DFT results

According to rev-vdW-DF2 on r²SCAN+rVV10 geometries, one Cl2 molecule in amorphous SiO2 of low density (at one cell's bottleneck, in a ring of 9 Si and 9 O atoms, centred 2.3 Å from the nearest atom of the undisturbed glass, closest contact Cl to O 2.68 Å) (remark: not checked against measurements; the glass is a bond-switching model) has an energy barrier for permeation from the gas phase to the highest saddle point on the most favourable path through the glass of 0.86 eV and an E$_{a}$ for diffusion (highest transition state on the easiest route through the glass vs. the most stable site) of 1.28 eV.